DFT results

Calculations on K2LaCeS4 [P2/m] with r2SCAN+rVV10 yield a saturation magnetization of 0.051 T.

Calculations on GaCrS3 [C2/c] with r2SCAN yield a ΔE_hull of 43 meV per atom, a cohesive energy of the solid of 3.94 eV per atom and a theoretical density of 3.85 g/cm3.

Calculations on BiAuTe [P3m1, #156] with r2SCAN+rVV10 yield a mean ε2 over 800–2500 nm (interband only, no Drude term) of 88.

Calculations on LaSc2Fe9 [R-3m, #166] with r2SCAN yield a second-order elastic constant C11 of 184 GPa, a second-order elastic constant C12 of 76.9 GPa, a second-order elastic constant C13 of 75.8 GPa, a second-order elastic constant C33 of 216 GPa, a second-order elastic constant C44 of 55.7 GPa and a second-order elastic constant C14 of 7.3 GPa.